Simulation summary

Crystal & Space group & Case & Theory & Remark & Result & lab value \\
\hline
C6H4BrNO2 & P1 & at 2 GPa & r²SCAN+D3(BJ) & doubtful & hole mass (harmonic mean over directions) 2.240 m_e & - \\
SrCaY4O8 & F-43m & -1.6% biaxial strain in the (001) plane & DFT-PBEsol & - & volume 15.7 Å³ per atom & - \\
CuAlS$_2$ & P4$_2$/m, #84 & in the CuAlSe$_2$ lattice & SCAN & - & mean electron effective mass 0.84 electron masses & unstrained CuAlS2 (I-42d): electron mass 0.12 m_e (single crystal, exciton reflectivity analysis) \\
Y$_4$AlS$_3$ & I4/mmm, #139 & in the Y$_4$InS$_3$ lattice & HSEsol & - & elastic constant C33 190.5 GPa; elastic constant C44 36.82 GPa; Poisson's ratio (Hill average) 0.220; longitudinal speed of sound in a polycrystal 5.697 km/s; transverse speed of sound in a polycrystal 3.414 km/s; elastic Debye temperature 397.5 K & - \\
AgScSe$_2$ & P3m1, #156 & - & PBEsol+U & - & hole mass (harmonic mean over directions) 0.305 m_e & - \\
TiSn$_2$S$_2$Te$_2$Se$_2$ & C2/m, #12 & (100) biaxial strain, ε = -3% & MS1 & - & density of states within about 0.2 eV of the Fermi level 0.254 states/eV per atom & - \\
Cd3Be3SSe5 & Cm & - & GW (G0W0@r²SCAN) & - & calculated smallest direct gap 2.724 eV & - \\
ordered In$_{0.5}$Ga$_{0.5}$P & P3m1, #156 & (0001) biaxial strain, ε = -1.5% & DFT-r2SCAN & - & hole mass (harmonic mean over directions) 0.259 m_e; energy relative to the unstrained cell 5.637 meV/atom; mean in-plane stress, positive in tension -2.636 GPa & - \\
Ti$_2$Cu$_2$WRu$_3$ & P4mm, #99 & in the Ta$_2$Ti$_2$WRu$_3$ lattice & DFT-r2SCAN & - & elastic constant C44 69.32 GPa; Poisson's ratio (Hill average) 0.217; longitudinal speed of sound in a polycrystal 4.167 km/s; transverse speed of sound in a polycrystal 2.505 km/s; elastic Debye temperature 331.2 K & - \\
Fr$_2$NiH$_4$ & I4/mmm, #139 & - & DFT (LDA) & - & mean electron effective mass 0.51 electron masses & - \\
TaRh4Al5 & P4/mmm & - & rSCAN & - & density of states within about 0.2 eV of the Fermi level 0.282 states/eV per atom & - \\
Nb$_2$CrAg & P4/mmm, #123 & - & MACE-MPA-0 (machine-learned potential) & - & formation energy 0.17 eV per atom & - \\
NiPtAgCuGa$_4$ & Pmm2, #25 & - & SOGGA & - & density of states within about 0.2 eV of the Fermi level 0.339 states/eV per atom & - \\
NbMnPd$_6$ & P4/mmm, #123 & - & DFT-PBEsol & - & transverse speed of sound in a polycrystal 2.881 km/s; elastic Debye temperature 391.4 K & - \\
CsLaCdS3 & Cmcm & - & DFT-HSE06 & - & volume 31.7 Å³ per atom & - \\
Ge$_3$S$_5$Se & R3, #146 & - & sX-LDA & - & calculated smallest direct gap 1.110 eV & - \\
HgZn4S2Te3 & R3m & +1% biaxial strain in the (0001) plane & Stillinger-Weber (force field) & - & volume 26.0 Å³ per atom & - \\
ordered NbMo$_{0.5}$W$_{0.5}$S$_4$ & Pmm2, #25 & - & HSE06+D3(BJ) & doubtful: it includes the strain energy of another functional's geometry & formation energy -1.12 eV per atom & - \\
WAlO4 & C2/m & - & DFT-PBEsol & - & formation energy -2.58 eV per atom & - \\
Au$_4$Cu$_3$ & Immm, #71 & - & DFT-r2SCAN & - & density 15.48 g/cm³; mean distance to the nearest neighbour 2.685 Å; lattice constant a 2.821 Å; lattice constant b 3.553 Å; lattice constant c 20.94 Å; mean distance from the Cu site to its 12 nearest neighbours 2.765 Å & - \\
Al2SSeTe & P1, triclinic & P1 ordering, 52% unlike pairs & DFT-r2SCAN & - & volume 26.7 Å³ per atom & - \\
VAu$_4$ & C2/m, #12 & - & DFT-PBEsol & - & shortest distance from V to its first shell of neighbours 2.819 Å; longest distance from V to its first shell of neighbours 2.866 Å & - \\
ScZn3AlO6 & R3m & at 4.5 GPa & evGW0@r²SCAN & - & calculated smallest direct gap 4.586 eV & - \\
CrV$_2$WN$_4$ & P-6m2, #187 & - & PET-OMat-S (machine-learned potential) & - & formation energy -0.84 eV per atom & - \\